When NaLiNb2Te4 [P-3m1] (on the lattice of NaLiNb2Se4) is calculated with GGA-PBEsol, the G$_{VRH}$ is 66.04 GPa, the VRH Young's modulus is 170.7 GPa, the elastic stiffness coefficient c$_{11}$ is 208.0 GPa, the elastic stiffness coefficient c$_{12}$ is 84.34 GPa and the elastic stiffness coefficient c$_{13}$ is 114.3 GPa.
We ran SevenNet-l3i5 (machine-learned potential) on BaCdBiH [P4/nmm, no. 129] and found that its G$_{VRH}$ is 6.44 GPa, its VRH Young's modulus is 18.13 GPa, its elastic stiffness coefficient c$_{11}$ is 57.73 GPa, its elastic stiffness coefficient c$_{12}$ is 31.24 GPa, its elastic stiffness coefficient c$_{13}$ is 26.35 GPa and its elastic stiffness coefficient c$_{33}$ is 31.46 GPa.
We ran PET-OMat-S (machine-learned potential) on Ta$_{5}$CoSi$_{2}$ [P$\bar{4}$m2, no. 115] and found that its G$_{VRH}$ is 82.47 GPa, its VRH Young's modulus is 216.4 GPa, its elastic stiffness coefficient c$_{11}$ is 348.4 GPa, its elastic stiffness coefficient c$_{12}$ is 114.7 GPa, its elastic stiffness coefficient c$_{13}$ is 105.5 GPa and its elastic stiffness coefficient c$_{33}$ is 380.0 GPa.
We ran MACE-MPA-0 (machine-learned potential) on MnFe$_{3}$PdPt$_{5}$ [Pmm2, no. 25] (remark: not the ground state) and found that its G$_{VRH}$ is 75.71 GPa, its VRH Young's modulus is 201.3 GPa, its polycrystalline Poisson's ratio ν (Hill average) is 0.330, its isotropic aggregate V$_{P}$ is 4.474 km/s, its transverse sound velocity v$_{t}$ of the polycrystalline aggregate is 2.256 km/s and its θ$_{D}$ from elastic constants is 308.4 K.
When Nb$_{3}$Ru$_{5}$Cu$_{4}$ [Pmmm, no. 47] is calculated with MACE-MPA-0 (machine-learned potential), the G$_{VRH}$ is 74.13 GPa, the VRH Young's modulus is 201.3 GPa, the polycrystalline Poisson's ratio ν (Hill average) is 0.358, the isotropic aggregate V$_{P}$ is 5.742 km/s, the transverse sound velocity v$_{t}$ of the polycrystalline aggregate is 2.703 km/s and the θ$_{D}$ from elastic constants is 374.4 K.
When GeSi$_{5}$C$_{6}$ [P$\bar{4}$m2, no. 115] (cell parameters taken from SnSi$_{5}$C$_{6}$) is calculated with GGA-PBEsol, the G$_{VRH}$ is 169.5 GPa, the VRH Young's modulus is 383.7 GPa, the elastic stiffness coefficient c$_{11}$ is 430.1 GPa, the elastic stiffness coefficient c$_{12}$ is 0.44 GPa and the elastic stiffness coefficient c$_{13}$ is 91.39 GPa.
We ran MACE-MPA-0 (machine-learned potential) on SrMnRhAs$_{2}$ [F222, no. 22] and found that its G$_{VRH}$ is 27.79 GPa, its VRH Young's modulus is 72.94 GPa, its polycrystalline Poisson's ratio ν (Hill average) is 0.312, its isotropic aggregate V$_{P}$ is 3.968 km/s, its transverse sound velocity v$_{t}$ of the polycrystalline aggregate is 2.074 km/s and its θ$_{D}$ from elastic constants is 253.1 K.
We ran PET-MAD-S 1.6 (machine-learned potential) on Hg3Zn3S2Se4 [P3m1] and found that its G$_{VRH}$ is 19.47 GPa, its VRH Young's modulus is 52.28 GPa, its elastic stiffness coefficient c$_{11}$ is 79.15 GPa, its elastic stiffness coefficient c$_{12}$ is 42.44 GPa, its elastic stiffness coefficient c$_{13}$ is 37.50 GPa and its elastic stiffness coefficient c$_{33}$ is 108.7 GPa.
When Ni$_{3}$PdRu$_{4}$Bi$_{8}$ [P$\bar{3}$m1, no. 164] is calculated with PET-OMat-S (machine-learned potential), the G$_{VRH}$ is 37.63 GPa, the VRH Young's modulus is 100.3 GPa, the elastic stiffness coefficient c$_{11}$ is 139.0 GPa, the elastic stiffness coefficient c$_{12}$ is 86.23 GPa, the elastic stiffness coefficient c$_{13}$ is 73.05 GPa and the elastic stiffness coefficient c$_{33}$ is 160.1 GPa.
We ran PET-MAD-S 1.6 (machine-learned potential) on Mg$_{3}$Hg$_{2}$S$_{5}$ [I$\bar{4}$m2, no. 119] (cell parameters taken from Mg$_{3}$Hg$_{2}$Se$_{5}$) and found that its G$_{VRH}$ is 19.79 GPa, its VRH Young's modulus is 48.69 GPa, its elastic stiffness coefficient c$_{11}$ is 60.27 GPa, its elastic stiffness coefficient c$_{12}$ is 8.22 GPa, its elastic stiffness coefficient c$_{13}$ is 21.95 GPa and its elastic stiffness coefficient c$_{33}$ is 45.76 GPa.
When TaRhAl5 [P4/mmm] (on the lattice of ZrRhAl5) is calculated with PET-OMAD-S (machine-learned potential), the G$_{VRH}$ is 55.07 GPa, the VRH Young's modulus is 140.9 GPa, the elastic stiffness coefficient c$_{11}$ is 184.3 GPa, the elastic stiffness coefficient c$_{12}$ is 59.71 GPa, the elastic stiffness coefficient c$_{13}$ is 71.61 GPa and the elastic stiffness coefficient c$_{33}$ is 184.8 GPa.
We ran PET-OMat-S (machine-learned potential) on Nb3RhCo4Ir4 [P2/m] and found that its G$_{VRH}$ is 147.9 GPa, its VRH Young's modulus is 372.5 GPa, its polycrystalline Poisson's ratio ν (Hill average) is 0.259, its isotropic aggregate V$_{P}$ is 5.738 km/s, its transverse sound velocity v$_{t}$ of the polycrystalline aggregate is 3.272 km/s and its θ$_{D}$ from elastic constants is 450.4 K.
When Ge3P4 [P-43m] is calculated with r²SCAN, the G$_{VRH}$ is 48.20 GPa, the VRH Young's modulus is 115.1 GPa, the elastic stiffness coefficient c$_{11}$ is 109.9 GPa, the elastic stiffness coefficient c$_{12}$ is 39.15 GPa and the elastic stiffness coefficient c$_{44}$ is 59.28 GPa.
We ran MACE-MPA-0 (machine-learned potential) on Sr7In3O2 [Cmmm] and found that its G$_{VRH}$ is 24.19 GPa, its VRH Young's modulus is 59.36 GPa, its polycrystalline Poisson's ratio ν (Hill average) is 0.227, its isotropic aggregate V$_{P}$ is 3.807 km/s, its transverse sound velocity v$_{t}$ of the polycrystalline aggregate is 2.263 km/s and its θ$_{D}$ from elastic constants is 242.8 K.
We ran MACE-MPA-0 (machine-learned potential) on DySnO [P4/nmm, no. 129] (remark: not the ground state) and found that its G$_{VRH}$ is 25.18 GPa, its VRH Young's modulus is 66.73 GPa, its elastic stiffness coefficient c$_{11}$ is 105.8 GPa, its elastic stiffness coefficient c$_{12}$ is 40.70 GPa, its elastic stiffness coefficient c$_{13}$ is 41.95 GPa and its elastic stiffness coefficient c$_{33}$ is 112.8 GPa.
When ScSiTe3 [P-31m] is calculated with PET-OMAD-S+D3(BJ) (machine-learned potential), the G$_{VRH}$ is 23.71 GPa, the VRH Young's modulus is 58.92 GPa, the elastic stiffness coefficient c$_{11}$ is 83.94 GPa, the elastic stiffness coefficient c$_{12}$ is 18.06 GPa, the elastic stiffness coefficient c$_{13}$ is 22.93 GPa and the elastic stiffness coefficient c$_{33}$ is 53.01 GPa.
We ran PET-OMAD-S (machine-learned potential) on TiAu6In [C2/m] and found that its G$_{VRH}$ is 29.30 GPa, its VRH Young's modulus is 82.26 GPa, its polycrystalline Poisson's ratio ν (Hill average) is 0.404, its isotropic aggregate V$_{P}$ is 3.340 km/s, its transverse sound velocity v$_{t}$ of the polycrystalline aggregate is 1.343 km/s and its θ$_{D}$ from elastic constants is 175.5 K.
When Hf$_{2}$NbMn$_{3}$ [R$\bar{3}$m, no. 166] is calculated with MACE-MPA-0 (machine-learned potential), the G$_{VRH}$ is 59.38 GPa, the VRH Young's modulus is 159.7 GPa, the elastic stiffness coefficient c$_{11}$ is 253.2 GPa, the elastic stiffness coefficient c$_{12}$ is 105.9 GPa, the elastic stiffness coefficient c$_{13}$ is 132.2 GPa and the elastic stiffness coefficient c$_{33}$ is 310.4 GPa.
We ran MACE-MPA-0 (machine-learned potential) on Hf$_{8}$In [I4/mmm, no. 139] and found that its G$_{VRH}$ is 41.57 GPa, its VRH Young's modulus is 111.0 GPa, its elastic stiffness coefficient c$_{11}$ is 173.4 GPa, its elastic stiffness coefficient c$_{12}$ is 62.64 GPa, its elastic stiffness coefficient c$_{13}$ is 101.5 GPa and its elastic stiffness coefficient c$_{33}$ is 136.9 GPa.
We ran PET-OMat-S (machine-learned potential) on Pt$_{5}$AgSi [P4/mmm, no. 123] and found that its G$_{VRH}$ is 51.57 GPa, its VRH Young's modulus is 142.2 GPa, its elastic stiffness coefficient c$_{11}$ is 245.8 GPa, its elastic stiffness coefficient c$_{12}$ is 201.0 GPa, its elastic stiffness coefficient c$_{13}$ is 158.4 GPa and its elastic stiffness coefficient c$_{33}$ is 244.2 GPa.
When Cd3Mg3S2Se4 [P3m1] is calculated with SevenNet-0 (machine-learned potential), the G$_{VRH}$ is 15.99 GPa, the VRH Young's modulus is 43.04 GPa, the elastic stiffness coefficient c$_{11}$ is 70.16 GPa, the elastic stiffness coefficient c$_{12}$ is 38.52 GPa, the elastic stiffness coefficient c$_{13}$ is 32.05 GPa and the elastic stiffness coefficient c$_{33}$ is 72.72 GPa.
We ran MACE-MPA-0 (machine-learned potential) on V$_{3}$In [P4/mmm, no. 123] (cell parameters taken from Nb$_{3}$In) and found that its G$_{VRH}$ is 19.96 GPa, its VRH Young's modulus is 39.26 GPa, its elastic stiffness coefficient c$_{11}$ is 18.48 GPa, its elastic stiffness coefficient c$_{12}$ is 2.33 GPa, its elastic stiffness coefficient c$_{13}$ is 4.73 GPa and its elastic stiffness coefficient c$_{33}$ is 77.56 GPa.
We ran MACE-MPA-0 (machine-learned potential) on PtZn$_{7}$Ni [Fmm2, no. 42] (cell parameters taken from PtZn$_{7}$Ag) and found that its G$_{VRH}$ is 21.00 GPa, its VRH Young's modulus is 57.02 GPa, its polycrystalline Poisson's ratio ν (Hill average) is 0.358, its isotropic aggregate V$_{P}$ is 3.280 km/s, its transverse sound velocity v$_{t}$ of the polycrystalline aggregate is 1.545 km/s and its θ$_{D}$ from elastic constants is 210.3 K.
When Tl$_{2}$BiO$_{5}$ [C2/c, no. 15] is calculated with MACE-MPA-0 (machine-learned potential), the G$_{VRH}$ is 25.33 GPa, the VRH Young's modulus is 70.40 GPa, the polycrystalline Poisson's ratio ν (Hill average) is 0.390, the isotropic aggregate V$_{P}$ is 3.902 km/s, the transverse sound velocity v$_{t}$ of the polycrystalline aggregate is 1.660 km/s and the θ$_{D}$ from elastic constants is 222.8 K.
We ran GGA-PBEsol on NbNi7 [Fm-3m] and found that its G$_{VRH}$ is 93.72 GPa, its VRH Young's modulus is 247.1 GPa, its elastic stiffness coefficient c$_{11}$ is 298.8 GPa, its elastic stiffness coefficient c$_{12}$ is 190.5 GPa, its elastic stiffness coefficient c$_{44}$ is 135.2 GPa and its polycrystalline Poisson's ratio ν (Hill average) is 0.318.
We ran PET-MAD-S 1.6 (machine-learned potential) on WPSe$_{5}$ [C2/c, no. 15] and found that its G$_{VRH}$ is 23.55 GPa, its VRH Young's modulus is 59.62 GPa, its polycrystalline Poisson's ratio ν (Hill average) is 0.266, its isotropic aggregate V$_{P}$ is 3.552 km/s, its transverse sound velocity v$_{t}$ of the polycrystalline aggregate is 2.005 km/s and its θ$_{D}$ from elastic constants is 228.0 K.
We ran PET-OMAD-S (machine-learned potential) on Sc$_{4}$AuAg$_{2}$Cd [R$\bar{3}$m, no. 166] and found that its G$_{VRH}$ is 32.34 GPa, its VRH Young's modulus is 86.42 GPa, its elastic stiffness coefficient c$_{11}$ is 142.3 GPa, its elastic stiffness coefficient c$_{12}$ is 68.19 GPa, its elastic stiffness coefficient c$_{13}$ is 52.13 GPa and its elastic stiffness coefficient c$_{33}$ is 160.3 GPa.
We ran SevenNet-0 (machine-learned potential) on Hf9Cd3CN2 [P-3m1] and found that its G$_{VRH}$ is 49.42 GPa, its VRH Young's modulus is 132.2 GPa, its elastic stiffness coefficient c$_{11}$ is 198.2 GPa, its elastic stiffness coefficient c$_{12}$ is 91.65 GPa, its elastic stiffness coefficient c$_{13}$ is 116.7 GPa and its elastic stiffness coefficient c$_{33}$ is 173.8 GPa.
When Li3CrH6 [C2/m] is calculated with r²SCAN, the G$_{VRH}$ is 20.49 GPa, the VRH Young's modulus is 52.67 GPa, the highest spin moment of any atom is 2.719 μ_B, the polycrystalline Poisson's ratio ν (Hill average) is 0.286, the isotropic aggregate V$_{P}$ is 6.604 km/s and the transverse sound velocity v$_{t}$ of the polycrystalline aggregate is 3.618 km/s.
When TiNbWRu3 [P4mm] is calculated with PET-MAD-S 1.6 (machine-learned potential), the G$_{VRH}$ is 53.27 GPa, the VRH Young's modulus is 146.7 GPa, the elastic stiffness coefficient c$_{11}$ is 317.7 GPa, the elastic stiffness coefficient c$_{12}$ is 102.5 GPa, the elastic stiffness coefficient c$_{13}$ is 163.5 GPa and the elastic stiffness coefficient c$_{33}$ is 290.8 GPa.
When TiCrIr6 [P-6m2] is calculated with SevenNet-0 (machine-learned potential), the G$_{VRH}$ is 65.90 GPa, the VRH Young's modulus is 183.5 GPa, the elastic stiffness coefficient c$_{11}$ is 367.7 GPa, the elastic stiffness coefficient c$_{12}$ is 240.3 GPa, the elastic stiffness coefficient c$_{13}$ is 231.3 GPa and the elastic stiffness coefficient c$_{33}$ is 424.4 GPa.
We ran HSE06 on ZnRh$_{7}$ [Fm$\bar{3}$m, no. 225] and found that its G$_{VRH}$ is 140.4 GPa, its VRH Young's modulus is 358.2 GPa, its elastic stiffness coefficient c$_{11}$ is 404.6 GPa, its elastic stiffness coefficient c$_{12}$ is 197.1 GPa, its elastic stiffness coefficient c$_{44}$ is 171.9 GPa and its polycrystalline Poisson's ratio ν (Hill average) is 0.276.